Computed values

## Sn5MgO6 (P4mm), under an applied pressure of 1.5 GPa
rev-vdW-DF2 results
directional harmonic mean hole mass ⟨1/mh*⟩⁻¹: 1.491 m_0

## ordered Os2Si1.5Ge1.5 (C222)
r2SCAN meta-GGA results
directional harmonic mean hole mass ⟨1/mh*⟩⁻¹: 0.260 m_0

## ordered Hf0.5Ti0.5SiC2 (P3m1)
DFT-LDA results
directional harmonic mean hole mass ⟨1/mh*⟩⁻¹: 1.225 m_0

## AlN (Fm-3m), uniaxially strained by -3% along [110], zero transverse strain
r2SCAN meta-GGA results
directional harmonic mean hole mass ⟨1/mh*⟩⁻¹: 0.613 m_0
energy difference ΔE with respect to the unstrained lattice: 16.81 meV atom⁻¹
uniaxial stress (tension positive): -22.16 GPa

## IrY6O12 (R-3), +1.5% [0001] uniaxial strain
r2SCAN meta-GGA results
directional harmonic mean hole mass ⟨1/mh*⟩⁻¹: 3.124 m_0
largest single-site spin moment (m_max): 1.673 μ_B
energy difference ΔE with respect to the unstrained lattice: 1.750 meV atom⁻¹
uniaxial stress (tension positive): 2.893 GPa

## BiCN2F (Cmcm)
r2SCAN meta-GGA results
directional harmonic mean hole mass ⟨1/mh*⟩⁻¹: 0.585 m_0
VRH shear modulus G: 41.43 GPa
aggregate Young's modulus Y (VRH): 104.8 GPa
isotropic Poisson ratio (VRH): 0.265
longitudinal sound velocity vl (polycrystalline): 4.319 km s⁻¹

## AgAlGeO4 (I-4), -1.2% biaxial strain in the (001) plane
r2SCAN meta-GGA results
directional harmonic mean hole mass ⟨1/mh*⟩⁻¹: 3.495 m_0
energy difference ΔE with respect to the unstrained lattice: 1.279 meV atom⁻¹
mean biaxial stress (tension positive): -1.043 GPa

## Zr2HfS5Te (P1), (001)-plane biaxial strain: +2%, cell clamped out of plane
rev-vdW-DF2 results
directional harmonic mean hole mass ⟨1/mh*⟩⁻¹: 0.746 m_0
energy difference ΔE with respect to the unstrained lattice: 7.814 meV atom⁻¹
mean biaxial stress (tension positive): 2.611 GPa